Computed values

## chlorine substituting for oxygen in amorphous InGaZnO4 with a low density of 4.75 g/cm³, O site with d(O–Ga) = 1.82 Å and d(O–In) = 2.06, 2.11 Å in the defect-free cell
HSE06 (relaxed in HSE06) results
remark: a learned potential made the glass; not checked against measurements; one site in one model; the ion has left its site, so it's more like an interstitial near a neutral vacancy; a lower form of another sort isn't counted
(+/−) defect level below the bottom of the conduction band: 0.11 eV